First-principles data

Task: estimate the r2SCAN+U result for F2Ni9O8 (C2/m, #12).
Answer: crystal density 6.29 g/cm³ and energy above the convex hull of competing phases 40 meV/atom

Q: What does r2SCAN+rVV10 give for AlCsO6Ti2 (Immm, #71)?
A: The crystal density is 4.19 g/cm³ and the energy of cohesion is 6.33 eV atom⁻¹.